When Mg incorporated on the Zr sublattice adjacent to C incorporated on the O sublattice in baddeleyite (zirconia) (charge +1, spin 1/2, on the O site with 3 Zr at a mean 2.09 Å, about C1 symmetry, nucleus: Zr with 7 O at 2.05 to 2.30 Å, 3.0 Å from the atom with the most spin) is calculated with HSE06 (remark: this charge is never the stable one), the quadrupole interaction constant eQV_zz/h for zirconium-91 is -21.6 MHz, the η_Q is 0.20, the Voronoi atomic spin population ρ is 0.022 electrons, the s-projected spin magnetization within the atom's PAW sphere is 0.006 electrons, the atomic p spin population ρ_p (PAW sphere) is 0.002 electrons and the atomic d spin population ρ_d (PAW sphere) is 0.017 electrons.
When the reaction AlMe3 → AlMe2* + Me* (dissociative adsorption) on adsorbate-free Ag(111) (1.15 nm² cell) is calculated with r2SCAN+rVV10, the Bader charge of reacting Al (TS) is 2.00 e and the Bader charge of reacting C (TS) is -0.25 e.
We ran LAK on r2SCAN geometries on an O atom (bonded to 4 Zn; 2.28 Å from the defect) at an O vacancy (charge 0; the missing O was bonded to 1 Ga and 3 Zn; nearest metals Ga at 1.4 Å, Zn at 1.7 Å, Zn at 2.0 Å, Zn at 2.3 Å and Zn at 3.4 Å) in a-GaZnO (Ga:Zn = 1:5) (remark: such values missed their lab check; a learned potential made the glass) and found that its oxygen-17 quadrupolar coupling C_Q is 2.61 MHz.
When an O atom (bonded to 1 In and 2 Ga at 1.81 to 2.11 Å) in a-InGaO (In:Ga = 1:2) (defect-free, quenched sample 6) is calculated with LAK on r2SCAN geometries (remark: such values missed their lab check; a learned potential made the glass), the oxygen-17 quadrupolar coupling C_Q is 5.19 MHz.
We ran r2SCAN+rVV10 on the Mo/o-Hf₀.₅Zr₀.₅O₂/Mo stack in short circuit ((001)-oriented Pca2_1 film, (110)-oriented metal) (8 cation planes thick, ordered alloy, bcc Mo strained to fit the film, abrupt single-domain model, polarization counted from cubic fluorite, with Hf in place of all the outermost cations at its top interface, polarized away from the top interface, planes counted from the interface that the polarization points away from) (remark: not checked against measurements) and found that its out-of-plane polar offset Δz(cation–anion) at cation plane 2 is 0.27 Å, its out-of-plane polar offset Δz(cation–anion) at cation plane 3 is 0.29 Å, its out-of-plane polar offset Δz(cation–anion) at cation plane 4 is 0.29 Å, its out-of-plane polar offset Δz(cation–anion) at cation plane 5 is 0.29 Å, its out-of-plane polar offset Δz(cation–anion) at cation plane 6 is 0.30 Å and its out-of-plane polar offset Δz(cation–anion) at cation plane 7 is 0.29 Å.
We ran HSE06 on a dangling bond of Si3≡Si• type near the Si(001)/HfO₂ interface (0.6 Å into the Si from interface 1, the upper (001) face of Si against HfO2, total charge 0, reaction: Si-F + H2O → Si-OH + HF) (remark: one path at one site in one model; the bonds that change differ from those named; an end point may not be fully relaxed; more than one step, with one saddle converged; not checked against measurements) and found that its energy of the transition state with respect to a lone neutral passivated site and a free H₂O molecule is 0.94 eV.
We ran PBEsol on HSE06 geometries on Zn incorporated on the Ga sublattice adjacent to Al incorporated on the Ga sublattice in monoclinic gallium oxide (charge +1, spin 1, on the Ga site with 4 O at a mean 1.84 Å and the Ga site with 6 O at a mean 2.00 Å, about C1 symmetry, nucleus: Ga with 4 O at 1.82 to 1.92 Å, 1.92 Å from the atom with the most spin) (remark: the isotropic part lacks core polarization) and found that its ⁶⁹Ga isotropic hyperfine coupling is -26.5 MHz and its b(⁶⁹Ga) (axial hf term, A∥ = a + 2b) is -0.57 MHz.
We ran RPBE on rescaled rev-vdW-DF2 geometries on outward diffusion of O at the Ru(10-11) surface (the most weakly bound atom of an adsorbed layer of 4.5 O atoms/nm² (3 per cell), with the others left on the surface, from its most stable site 2.15 to 4.3 Å deep to that up to 2.15 Å deep) (remark: not checked against measurements) and found that its overall energy barrier without zero-point correction is 1.44 eV.
We ran LAK on r2SCAN geometries on an In atom (bonded to 6 O at 2.13 to 2.36 Å) in a-InGaO (In:Ga = 1:1) (defect-free, quenched sample 7) (remark: such values missed their lab check, which had only other elements; a learned potential made the glass) and found that its ¹¹⁵In NQCC (C_Q) is -189 MHz.
We ran RPBE//rev-vdW-DF2 on adsorbed cyclopentadiene (C5H6) on Rh(100) (remark: the same calculation in rev-vdW-DF2 missed its lab check on binding energies) and found that its harmonic free energy of adsorption at 10 Pa and 200 °C is 0.18 eV, its harmonic free energy of adsorption at 10 Pa and 300 °C is 0.46 eV and its harmonic free energy of adsorption at 10 Pa and 400 °C is 0.74 eV.
When B bound to the Si vacancy in Mo₃Si (trimolybdenum silicide) in Pm-3n (B next to 12 Mo) is calculated with r²SCAN (remark: rough, from a coarse k-mesh), the relaxation volume is -5.1 Å³.
When the Fe interstitial in β-silicon nitride (in its lowest form at each charge) is calculated with HSE06 (remark: not checked against measurements), the V_rel (q = 0) is 1.3 Å³.
We ran r2SCAN on r2SCAN+rVV10 geometries on the reaction C=C + HBr → C(Br)-CH of one molecule with one C=C bond in hydrogenated amorphous carbon (a-C:H) with 36% H (modelled as C96H54) (at one 1.35 Å bond picked for a low transition state, with the attacked C bonded to 1 H and 2 C, and the double bond's other C to 1 H and 2 C at angles of 118° and 125° to the bond) (remark: not checked against measurements; the glass is a bond-switching model; the molecule is no longer intact at the start) and found that its energy of the pre-reaction complex relative to the gas-phase molecule and the bare glass is -0.40 eV.
When an unsupported 6-cation-layer ZrO₂ (101) slab cleaved from the tetragonal P42/nmc phase (indexed on a 3.6 × 3.6 × 5.2 Å cell, 1×2 cell, bare, doped with 1 Si for Zr per 91 Å² cell, dopants in the outermost cation layer) is calculated with r2SCAN+rVV10 (remark: not checked against measurements), the mean doping-induced bond-vector change in cation layer 1 from the dopant-side face is 0.29 Å, the mean doping-induced bond-vector change in cation layer 2 from the dopant-side face is 0.12 Å, the mean doping-induced bond-vector change in cation layer 3 from the dopant-side face is 0.04 Å, the mean doping-induced bond-vector change in cation layer 4 from the dopant-side face is 0.01 Å, the mean doping-induced bond-vector change in cation layer 5 from the dopant-side face is 0.01 Å and the mean doping-induced bond-vector change in cation layer 6 from the dopant-side face is 0.01 Å.
When an O atom (bonded to 2 In and 2 Ga; 3.41 Å from the defect) at interstitial H (charge +1; as a hydroxyl; nearest metals Zn at 2.5 Å, Zn at 2.5 Å, Ga at 2.5 Å, In at 2.7 Å and In at 3.2 Å) in amorphous In-Ga-Zn oxide (In:Ga:Zn = 2:1:2) is calculated with LAK on r2SCAN geometries (remark: such values missed their lab check; a learned potential made the glass), the oxygen-17 quadrupolar coupling C_Q is 1.74 MHz.
When an ordered monolayer of the alcohol C10H5F17O (R-OH → RO* + ½ H2, R = 1H,1H,2H,2H-perfluorodecyl) on (111) face of bare iridium (3.14 molecules per nm², 2 per cell) is calculated with rev-vdW-DF2 (remark: not checked against measurements; a thicker slab probably binds a little more strongly), the energy change per molecule on reaction of the gas with the uncoated surface (negative if energy is released) is -0.62 eV and the area-normalised energy of reaction between the uncoated substrate and the vapour (negative when exothermic) is -2.0 eV/nm².
When barium-doped HfO₂ in the polar Pca2_1 phase, Ba on 6.25% of cation sites with compensating V_O on 3.12% of O sites (clamped to the polar phase's (111) plane at +2% biaxial strain, in its own lowest orientation, one quasi-random Hf30Ba2O62 cell) is calculated with LDA (remark: not checked against measurements), the calculated band gap E_g (counting any defect levels) is 4.0 eV.
We ran r2SCAN+rVV10 on the band of the rock of CH3 bonded to Si (mixed with the antisymmetric Si-C stretch of CH3 bonded to Si; the lower in wavenumber of 2 such; 2 modes per cell) at the reacting site after the step Si-H* + SiMe3(NMe2) → Si-SiMe3* + HNMe2 on Si(111), with one H on each top Si atom (1.2 nm² cell) (remark: the product may have lower forms) and found that its intensity-weighted average harmonic wavenumber is 745 1/cm.
We ran LAK on r2SCAN geometries on an O atom (bonded to 3 In and 1 Ga at 1.90 to 2.38 Å) in amorphous oxide with a metal composition of In:Ga:Zn = 2:3:1 (defect-free, quenched sample 5) (remark: such values missed their lab check; a learned potential made the glass) and found that its oxygen-17 quadrupolar coupling C_Q is -2.55 MHz.
We ran DD-r2SCAN on C on O's site in HfZrO4 in Pc (on the O site with 1 Hf + 2 Zr neighbours at a mean 2.11 Å, net spin 1 μB at charge +1 and 0 μB at charge 0, in a metastable form at charge +1) (remark: one charge is never the lowest (negative U); such values missed their lab check) and found that its Franck–Condon relaxation energy in charge state +1 after a vertical transition from charge state 0 is 1.15 eV, its Huang–Rhys factor in charge state +1, starting from the geometry of charge state 0 is 29, its ħΩ (charge +1, +1/0 configuration coordinate) is 34 meV, its Franck–Condon relaxation energy in charge state 0 after a vertical transition from charge state +1 is 1.08 eV, its Huang–Rhys factor in charge state 0, starting from the geometry of charge state +1 is 28 and its ħΩ (charge 0, +1/0 configuration coordinate) is 32 meV.
We ran r2SCAN molecular dynamics on one impact of a neutral 25 eV Ar atom on uncovered amorphous InGaZnO₄ surface (incident along the normal, aimed at a point 0.1 Å from the middle of the widest gap between the top atoms, on a line that passes 1.13 Å from O 1.8 Å below the top and 1.83 Å from Zn 2.4 Å below the top, slab at 0 K, depths below the host's highest atom, negative above it) (remark: one trajectory, not a mean; a learned potential made the glass) and found that its projectile depth d(t = 393.3 fs) is -2.75 Å.
When (Li, Ta)-codoped w-GaN with Li on 12.5% and Ta on 12.5% of cation sites (stress-free, one quasi-random Ga36Li6Ta6N48 cell, lowest unconstrained path found for polarization reversal in 48 formula units) is calculated with HSE06 on r2SCAN+rVV10 geometries (remark: not checked against measurements), the polarisation switching barrier is 57.5 meV per formula unit.
When the reaction Cu(hfac)(cod)* → Cu(cod)* + hfac* on Al-terminated θ-CuAl2(001) precovered with 13.7 H per nm² (1.83 nm² cell, cod: 1,5-cyclooctadiene, hfac: hexafluoroacetylacetonate) is calculated with harmonic transition-state theory on optB88-vdW//rev-vdW-DF2 (remark: the same calculation in rev-vdW-DF2 missed its lab check on clean surfaces' barriers; the barrier may be too high, as the path starts above the reactants' lowest state; the saddle has no imaginary mode on a rigid slab; the surface itself rearranges; the layer rearranges into a higher form than its reference, and a lower one may exist; may include a further rebuilding of the surface; any barrier to entering the layer is left out; may be too fast, as any rise to the separated fragments isn't counted), the log10 of the unblocked reaction probability per gas-surface encounter at 300 °C (no blocking by the layer) is 0.0.
When vacancy-mediated Ga diffusion in IrO₂ (iridium oxide) in P4₂/mnm (on Ir's site, paired with a vacancy of Ir) is calculated with optB86b-vdW on r2SCAN geometries (remark: not checked against measurements; activation energies built on it missed their lab check), the E_m (3D) is 4.62 eV and the highest saddle-point energy for solute jumps, relative to the most stable solute–vacancy pair is 2.99 eV.